## Ag$_2$InGaBr$_4$I$_4$ in P1, no. 1
r2SCAN meta-GGA results
average distance between In and its 4 nearest neighbours: 2.640 Å

## Au$_2$In$_5$Sn$_3$ in P1, no. 1
r2SCAN meta-GGA results
average distance between In and its 4 nearest neighbours: 2.970 Å

## InGa$_3$S$_2$Se$_4$ in P1, no. 1
HSE06 hybrid DFT results
average distance between In and its 4 nearest neighbours: 2.563 Å

## In$_3$GaTe$_{10}$ in Cm, no. 8
r2SCAN+D3(BJ) results
average distance between In and its 4 nearest neighbours: 2.822 Å
average distance between Ga and its 4 nearest neighbours: 2.675 Å

## CdIn$_2$Se$_2$Te$_2$ in C2, no. 5
r2SCAN meta-GGA results
average distance between In and its 4 nearest neighbours: 2.712 Å

## BaAlInSe$_2$Te$_2$ in Ama2, no. 40
r2SCAN meta-GGA results
average distance between In and its 4 nearest neighbours: 2.706 Å

## Cd$_3$InGa$_2$P$_3$Se$_3$ in Cm, no. 8
HSE06 hybrid DFT results
average distance between In and its 4 nearest neighbours: 2.593 Å
average distance between Ga and its 4 nearest neighbours: 2.426 Å

## AlInGa₂P₃As in Cm
HSE06 hybrid DFT results
average distance between In and its 4 nearest neighbours: 2.551 Å
average distance between Al and its 4 nearest neighbours: 2.387 Å

## In$_3$GaSe$_4$I$_4$ in P1, no. 1
r2SCAN+D3(BJ) results
average distance between In and its 4 nearest neighbours: 2.661 Å

## Sc$_3$InBi$_2$O$_4$ in Amm2, no. 38
r2SCAN meta-GGA results
average distance between In and its 4 nearest neighbours: 2.271 Å

## In$_3$AlSbP$_3$ in Pm, no. 6
r2SCAN meta-GGA results
average distance between In and its 4 nearest neighbours: 2.632 Å